First-principles data

Calculations on Ni₄Mn₄Li₃Ge₄ [#121] with r²SCAN yield a maximum local magnetic moment of 3.66 μ_B, a saturation magnetic polarisation J_s of 0.93 T, a magnitude of the spin polarisation P at the Fermi energy of 35 % and a min(E_non-FM) − E_FM of 167 meV per magnetic atom.

With HSEsol, we obtain for AgCs₂Sb [#63] a net magnetization of 0.0 μB/atom.

Calculations on calcite-type aluminium orthoborate [#167] with GGA-PBE yield a theoretical minimum direct band gap of 5.95 eV.

Calculations on NbRe2B6 [Cmcm] with r²SCAN yield a net magnetization of 0.0 μB/atom.

With r2SCAN+rVV10, we obtain for HeCdV₂O₆ [#12] an elastic shear modulus of 31 GPa and a Young's modulus (Y) of 75 GPa.

Calculations on ZrCo6Ge6 [P6/mmm] with r²SCAN yield a mismatch between the occupied parts of the Co d band and the palladium d band of 0.54 eV.

With r²SCAN, we obtain for WIr2 [Cmcm] a D_calc of 21.53 g/cm3, a cohesive energy of 7.75 eV per atom and a DOS(E_F) of 0.588 per eV per atom.

Calculations on CrCl₃ (chromic chloride) [#167] with GGA-PBE yield a D_calc of 3.11 g/cm3 and a cohesive energy of 3.14 eV per atom. Experiment gives CrCl3 (hexagonal) a density of 2.87 g/cm³ (298 K). Experiment gives CrCl3 (phase not stated) a cohesive energy of 3.19 eV per atom (heats of formation).

With r2SCAN+rVV10, we obtain for Tl₃BSe₃ [#11] a D_calc of 7.53 g/cm3, an E_compound − E_competing phases of -7 meV/atom and a cohesive energy of 3.45 eV per atom.

With GGA-PBEsol, we obtain for Ti₂Sc₃Sb₃ [#193] a formation energy per atom of -0.8 eV per atom.

Calculations on VHfN [#129] with r²SCAN yield an elastic shear modulus of 157 GPa and a Young's modulus (Y) of 389 GPa.

Calculations on WCuBa₂O₆ [#15] with r²SCAN yield a D_calc of 7.66 g/cm3, an E_compound − E_competing phases of 19 meV/atom and a cohesive energy of 5.79 eV per atom.